First-principles data

Crystal	System	Method	Remark	Result
α-quartz SiO2(10-10) with 7.6 vicinal silanols per nm²	band of the Si-O stretch of OH bonded to Si (mixed with the motion of the slab's own bonds; bend of OH bonded to Si; the 2nd highest in wavenumber of 3 such; 2 modes per cell) at the reacting site after the step O-H* + HfCl4 → O-HfCl3* + HCl, 1.3 nm² cell	r2SCAN+rVV10	not checked against measurements; the product may have lower forms; less sure, as it couples to atoms that were held	infrared intensity I⊥ (per cell, field perpendicular to the surface plane) 100 km/mol
Cu substituting for Si at the coincidence interface of Si-terminated NiSi2(111) with Ti-terminated TiN(111)	one solute atom per 0.88 nm², matched at 7:12 surface cells, rotated by 10.9°, TiN strained by -2.8% and -2.8%	DFT (r2SCAN)	this method missed its lab check; an idealized interface, with no sites tried inside the TiN; the conductor would break within itself first	ΔW_sep per solute atom (Rice-Wang), solute on the NiSi2 fracture surface, negative for embrittlement 0.11 eV; change in work of separation per unit area, solute on the NiSi2 fracture surface 0.02 J m-2